Calculated properties

formula & space group & method & result \\
\hline
triclinic C$_{11}$H$_9$AuCl$_3$N & P-1, no. 2 & r2SCAN+rVV10 & mean Bader basin volume (N) 11.5 Å³; mean Bader basin volume (H) 6.3 Å³; mean Bader basin volume (Au) 19.3 Å³; mean Bader basin volume (C) 11.1 Å³; mean Bader basin volume (Cl) 31.1 Å³ \\
orthorhombic Zr$_2$Ti & Cmcm, no. 63 & r²SCAN & formation energy 0.0 eV/atom \\